First-principles data

Crystal & Symmetry & Functional & Remark & ΔEf [eV atom⁻¹] \\
\hline
MgLa3Y2 & P4/mmm & DFT-HSE06 & doubtful: it includes the strain energy of another functional's geometry & 0.0 \\
NaLiS & #216 & PET-OMAD-S (machine-learned potential) & - & -1.1 \\
Zn5S4Se & Imm2 & N12 & doubtful: it includes the strain energy of another functional's geometry & -0.7 \\
Ti3Zn2Cd & #65 & DFT-PBEsol & - & -0.1 \\